Calculated properties

Task: estimate the r2SCAN on HSE06 geometries result for Al on Hf's site next to interstitial Cu in monoclinic HfO2 (P21/c) (charge -1, spin 1/2, about C1 symmetry, nucleus: Hf with 7 O at 2.07 to 2.26 Å and 1 Cu at 2.71 Å, 2.71 Å from the atom with the most spin) (remark: this charge is never the stable one).
Answer: ∫(ρ↑ − ρ↓) dV over the atom's Voronoi cell 0.110 electrons